Simulation summary

Formula	Symmetry	System	Theory	Remark	E_f [eV]
hexagonal InGaO3	P63/mmc	neutral Ga vacancy, 30-atom cell, from the pure elements	DFT-PBEsol	-	9.66
TiWN	#156	neutral tungsten vacancy, relative to the pure elements, supercell of 27 atoms	DFT (r2SCAN)	doubtful: it includes the strain energy of another functional's geometry	1.67
Cu2CdSnTe4	I-42m	neutral Cd vacancy, 32-atom cell, from the pure elements	DFT-PBE	-	1.49
cubic double perovskite Ba₂NaOsO₆	-	neutral interstitial hydrogen atom, relative to the pure elements, supercell of 30 atoms	DFT (r2SCAN)	doubtful: it includes the strain energy of another functional's geometry	-0.61
ordered Ge₀.₃Si₀.₇	#160	neutral germanium antisite on the silicon site (site 2 of 7), in the silicon-rich limit, using a cell of 40 atoms	DFT-PBE	doubtful: it includes the strain energy of another functional's geometry	-0.01
ordered Mg₂Hf₀.₅Ti₀.₅O₄	#12	neutral interstitial hydrogen atom, relative to the pure elements, supercell of 28 atoms	SevenNet-l3i5 (machine-learned potential)	-	1.07
MgCd3Zn2O6	P3m1	neutral Cd vacancy (site 3 of 3), 36-atom cell, from the pure elements	DFT (r2SCAN)	-	5.48
Mo2S3Se	P-3m1	neutral S-on-Se antisite, 36-atom cell, from the pure elements	rev-vdW-DF2	doubtful: it includes the strain energy of another functional's geometry	-0.81
MnFe₆Co	#38	neutral iron vacancy (site 1 of 4), relative to the pure elements, supercell of 32 atoms	DFT-PBEsol	-	2.12
2H-WSe2	P63/mmc	neutral W-on-Se antisite, 24-atom cell, Se-rich	DFT-PBE	doubtful: it includes the strain energy of another functional's geometry	7.46
InGa3O6	Cm	neutral O vacancy (site 5 of 6), 30-atom cell, from the pure elements	DFT (r2SCAN)	doubtful: it includes the strain energy of another functional's geometry	4.88
ScIn₂AlO₆	#146	neutral aluminum vacancy, relative to the pure elements, supercell of 40 atoms	DFT-PBEsol	-	12.94
GaAl₆As₇	#8	neutral gallium antisite on the aluminum site (site 2 of 6), relative to the pure elements, supercell of 42 atoms	PET-OMat-S (machine-learned potential)	-	0.30
rhombohedral Sb₂Se₃	-	neutral native selenium interstitial, in the antimony-rich limit, using a cell of 35 atoms	PBE+D3(BJ)	-	2.20
C15 HfZn2	Fd-3m	neutral O interstitial, 24-atom cell, Zn-rich	DFT-PBEsol	-	-3.11
CuPt-type GaAs₀.₅Sb₀.₅	-	neutral native antimony interstitial, relative to the pure elements, supercell of 28 atoms	SevenNet-l3i5 (machine-learned potential)	-	2.56
ordered Cs₀.₂₅K₀.₇₅I₀.₂₅Br₀.₇₅	#221	neutral cesium vacancy, relative to the pure elements, supercell of 32 atoms	DFT-PBEsol	-	4.85
orthorhombic MgGeN₂	#33	neutral nitrogen vacancy (site 2 of 2), relative to the pure elements, supercell of 32 atoms	SevenNet-l3i5 (machine-learned potential)	-	2.94
In3Ga5As8	Amm2	neutral Ga vacancy (site 1 of 3), 32-atom cell, from the pure elements	PET-OMAD-S (machine-learned potential)	-	2.88
Na₂PS₃	#12	neutral sodium vacancy (site 2 of 2), relative to the pure elements, supercell of 36 atoms	PET-OMat-S (machine-learned potential)	-	2.43
SrCu₂Sb₂	#129	neutral copper vacancy (5-fold site), relative to the pure elements, supercell of 30 atoms	DFT-PBE	-	0.25
Sb₂Te₃	#62	neutral native antimony interstitial, in the antimony-rich limit, using a cell of 40 atoms	PBE+D3(BJ)	-	1.49
Ta3Ni2Si	Fd-3m	neutral Ta-on-Ni antisite, 24-atom cell, from the pure elements	MACE-MPA-0 (machine-learned potential)	-	1.34
Si₆C₅Ge	#157	neutral carbon vacancy (site 2 of 2), relative to the pure elements, supercell of 36 atoms	DFT-PBE	-	2.96